Simulation summary

- ordered Mg₀.₅Zn₀.₅S₀.₅Se₀.₅ (space group P3m1), -1.2% biaxial strain parallel to (0001): PBE hole conductivity effective mass (directional harmonic mean) 0.362 m₀, strain energy per atom 1.831 meV per atom, mean biaxial stress (tension positive) -1.154 GPa
- pyrochlore TaAgO₃ (space group Fd-3m), +2.4% biaxial strain parallel to (110): PBE (remark: doubtful) hole conductivity effective mass (directional harmonic mean) 1.104 m₀
- AlScYN₃ (space group Imm2), uniaxial [001] strain of +1.2%: r2SCAN hole conductivity effective mass (directional harmonic mean) 0.401 m₀, strain energy per atom 1.857 meV per atom, tension-positive uniaxial stress 4.403 GPa
- TiHf₂S₆ (space group C2/m), +2% biaxial strain parallel to (001): PBE+D3(BJ) hole conductivity effective mass (directional harmonic mean) 0.579 m₀, strain energy per atom 8.077 meV per atom, mean biaxial stress (tension positive) 3.209 GPa
- ordered Sn₀.₅Si₀.₅O₂ (space group Pc), +1% biaxial strain parallel to (001): r2SCAN (remark: doubtful) hole conductivity effective mass (directional harmonic mean) 4.306 m₀
- ordered Cd₀.₂₅Zn₀.₇₅S₀.₅Se₀.₅ (space group P3m1), ε_biax = -3.6% in the (0001) plane, all other strains zero: LDA hole conductivity effective mass (directional harmonic mean) 0.276 m₀
- ordered HgTe₀.₅Se₀.₂₅S₀.₂₅ (space group Cm), cell parameters taken from In₄Te₂SeS: PBEsol (remark: doubtful: the gap is so narrow that the bands may be inverted) hole conductivity effective mass (directional harmonic mean) 0.620 m₀
- ordered Hf₀.₂₅Zr₀.₂₅Ti₀.₅O₂ (space group Cmm2): LDA hole conductivity effective mass (directional harmonic mean) 2.538 m₀